GGA-PBE run on CdPbSeTe (P3m1, trigonal) finished: hole effective mass (harmonic mean over directions) = 0.525 m₀, elastic stiffness coefficient c11 = 39.08 GPa, elastic stiffness coefficient c12 = 26.44 GPa, elastic stiffness coefficient c13 = 29.66 GPa, elastic stiffness coefficient c33 = 36.19 GPa
GLLB-SC run on ordered Sc₀.₅Al₀.₅N (P3m1, trigonal), under uniaxial strain of -2.4% in the [112̄0] direction finished: hole effective mass (harmonic mean over directions) = 5.386 m₀
PBE+D3(BJ) run on ordered WS₁.₅Se₀.₅ (P3m1, trigonal), uniaxial [112̄0] strain of +3%, laterally clamped finished: hole effective mass (harmonic mean over directions) = 0.635 m₀, energy difference ΔE with respect to the unstrained lattice = 10.96 meV atom⁻¹, uniaxial stress σ (positive in tension) = 6.389 GPa
LDA run on TiO₂ (Fd3̄m, cubic) (remark: doubtful) finished: hole effective mass (harmonic mean over directions) = 1.252 m₀ [experiment: TiO2 (anatase, I41/amd): hole mass 0.8 m_e]
GGA-PBE run on Na₂YAuF₆ (Fm3̄m, cubic) finished: hole effective mass (harmonic mean over directions) = 2.264 m₀
LDA run on HgTiO₃ (Imma, orthorhombic) finished: hole effective mass (harmonic mean over directions) = 2.069 m₀
r²SCAN run on cubic CsO₄Cl, under uniaxial strain of -1% in the [110] direction (remark: doubtful) finished: hole effective mass (harmonic mean over directions) = 3.600 m₀
MS2 run on Janus SnSSe (P3m1, trigonal), +1.5% (0001) biaxial strain (remark: doubtful) finished: hole effective mass (harmonic mean over directions) = 0.622 m₀